DFT results

sodium rhenium hydride Na₂ReH₉ (No. 62) by r2SCAN -> formation enthalpy -0.28 eV per atom
C10H23NOZn (P-1) by r2SCAN+rVV10 -> formation enthalpy -0.21 eV per atom
chromium zirconium sulfide CrZr₂S₄ (No. 12) by HSE06 -> calculated electronic band gap 0.00 eV
Mg-Au-Sn compound Mg₆Au₅Sn (No. 71) by r2SCAN -> avg. Bader charge (Mg) 1.61 e, avg. Bader charge (Au) -1.75 e, avg. Bader charge (Sn) -0.94 e
BiKP₄O₁₂ (No. 14) by r2SCAN -> DOS effective mass m_d* of the conduction band 5.3 m0, N_c at 300 K 3e+20 cm^-3, energy separation to the next conduction band 0.00 eV, effective mass of a hole (m*_h) 3.8 m0, hole DOS effective mass 5.2 m0, effective density of states at the valence band edge at 300 K 3e+20 cm^-3
strontium bismuth indium selenide Sr₂BiInSe₅ (No. 36) by r2SCAN+rVV10 -> DOS effective mass m_d* of the conduction band 0.26 m0, N_c at 300 K 3.4e+18 cm^-3, energy separation to the next conduction band 0.41 eV, effective mass of a hole (m*_h) 0.65 m0, hole DOS effective mass 1.2 m0, effective density of states at the valence band edge at 300 K 3.5e+19 cm^-3
hafnium titanium nitride HfTi₂N₃ (No. 71) by r2SCAN -> small-sphere absorption in water over the 400–700 nm range 47 μm²/μm³, small-sphere absorption in water over the 700–1350 nm range 1.8 μm²/μm³
C₇H₆ClNS (No. 2) by r2SCAN+rVV10 -> bulk modulus B_0 13 GPa